Computed values

iron monoaluminide in Pm-3m, niobium incorporated on the iron sublattice (Nb(Fe)), 1/16 substitution; PBEsol; substitution energy E_sub: 1.25 eV